## Ba₂PSbO₆ (Fm3̄m)
DFT-PBEsol results
density: 6.680 g/cm³
mean distance to the nearest neighbour: 2.026 Å
lattice constant a: 8.044 Å
mean distance from the P site to its 6 nearest neighbours: 1.755 Å

## potassium cobalt phosphide (KCo₂P₂) (I4/mmm)
DFT-r2SCAN results
volume: 17.5 Å³/atom

## lithium chromium selenide (LiCrSe₂) (R3m)
r²SCAN+rVV10 results
magnetic moment: 0.75 μB/atom

## RuSF (P3m1)
PBEsol+DMFT results
largest lasting moment of a d shell in the paramagnet: 0.283 μB
largest instantaneous moment of a d shell: 1.510 μB
mass enhancement of the quasiparticles: 1.278

## Mg-Zn-In compound MgZn₆In (P6̄m2)
PET-OMAD-S (machine-learned potential) results
remark: doubtful: the cell is unstable against strain in DFT
elastic constant C11: 11.92 GPa
elastic constant C12: 107.6 GPa
elastic constant C13: 61.11 GPa
elastic constant C33: 106.5 GPa
elastic constant C44: 1.81 GPa

## lithium indium bismuth iodide (LiIn₂BiI₆) (R3)
PET-MAD-S 1.6 (machine-learned potential) results
lowest optical phonon at the zone centre (negative if imaginary): 13.59 cm⁻¹

## vanadium platinum germanide (VPtGe) (P2₁/m), +3% biaxial strain parallel to (100)
DFT-r2SCAN results
remark: without LO-TO splitting
highest zone-center phonon: 288 cm-1

## manganese telluride (MnTe) (Cmc2₁)
PBEsol+U results
magnetic moment: 0.00 μB/atom

## lithium zinc nitride (Li₄ZnN₂) (R3̄m)
r²SCAN+D3(BJ) results
volume: 10.1 Å³/atom

## Rh-Pt-Zn compound RhPt₂Zn (P4/mmm)
DFT-PBEsol results
resistivity times mean free path, ρλ (mean over directions): 7.160 10⁻¹⁶ Ω m²
resistivity times mean free path, ρλ (in the basal plane): 7.017 10⁻¹⁶ Ω m²
resistivity times mean free path, ρλ (along c): 7.463 10⁻¹⁶ Ω m²
Poisson's ratio (Hill average): 0.341
longitudinal speed of sound in a polycrystal: 4.695 km/s
transverse speed of sound in a polycrystal: 2.306 km/s

## Yb-Pd-Li compound YbPdLi₄ (F4̄3m)
MACE-MPA-0 (machine-learned potential) results
remark: without LO-TO splitting
highest zone-center phonon: 573 cm-1

## TaCrSiC₃ (P3m1), cell parameters taken from TaMoSiC₃
DFT (LDA) results
magnetic moment: 0.29 μB/atom

## GeSi₅ (I4̄m2)
DFT-r2SCAN results
lattice constant a: 3.873 Å
lattice constant c: 16.43 Å
density: 2.871 g/cm³
mean distance to the nearest neighbour: 2.366 Å

## AlIn₃P₂AsSb (P1), uniaxial ε_[010] = +2%, ε_⊥ = 0
MACE-MPA-0+D3(BJ) (machine-learned potential) results
remark: without LO-TO splitting
highest zone-center phonon: 402 cm-1

## LaIrCuZn (R3m), on the lattice of SrIrCuZn
DFT-PBEsol results
lowest optical phonon at the zone centre (negative if imaginary): 61.41 cm⁻¹

## Mn-Ir-Al compound MnIr₂Al₃ (P4/mmm)
PET-OMat-S (machine-learned potential) results
elastic constant C44: 125.2 GPa
Poisson's ratio (Hill average): 0.247
longitudinal speed of sound in a polycrystal: 5.282 km/s
transverse speed of sound in a polycrystal: 3.063 km/s
elastic Debye temperature: 426.4 K